In the lab, Si (Fd-3m) at ambient pressure shows a hole mass of 0.5 m_e (density-of-states). DFT (PBEsol) predicts that hexagonal diamond Si (at 2 GPa) (remark: doubtful: the gap is so narrow that the bands may be inverted) has a directionally averaged hole effective mass (harmonic mean) of 0.268 m0.
DFT (PBE) predicts that ordered Sc0.5In0.5N (#160) (+0.75% uniaxial strain parallel to [11-20]) has an elastic strain energy of 0.350 meV/atom and a uniaxial tensile stress (negative in compression) of 1.026 GPa.